First-principles data

formula; space group; system; method; remark; activation energy of diffusion at a fixed vacancy concentration [eV]
TaN; P-62m; Ag migration by the vacancy mechanism, on Ta's site, paired with a vacancy of Ta; RPBE on r2SCAN geometries; "the same calculation in r2SCAN missed its lab check; may not be converged with the cell's size"; 3.92
AlRh; Pm-3m, cubic; vacancy-assisted Ta migration, on the Al sublattice, in a pair with one Al vacancy; optB86b-vdW on r2SCAN geometries; "the same calculation in r2SCAN missed its lab check; may not be converged with the cell's size"; 3.05
AlSc; Pm-3m, cubic; vacancy-assisted Os migration, initial configuration Os on Sc site plus V(Sc), ground-state pair has Os shifted to the Al site; r2SCAN meta-GGA; this method missed its lab check; 1.17
Mo3Si; Pm-3n, cubic; vacancy-assisted K migration, on the Mo sublattice, in a pair with one Mo vacancy; RPBE on r2SCAN geometries; the same calculation in r2SCAN missed its lab check; 1.75
MoP; P-6m2, hexagonal; vacancy-assisted Ir migration, on the Mo sublattice, in a pair with one Mo vacancy; RPBE on r2SCAN geometries; "the same calculation in r2SCAN missed its lab check; a structure wasn't relaxed in its final electronic state; a saddle isn't fully relaxed; an upper bound"; 3.43
AlOs; Pm-3m, cubic; vacancy-assisted Ca migration, on the Al sublattice, in a pair with one Al vacancy; r2SCAN meta-GGA; "this method missed its lab check; an upper bound"; 3.79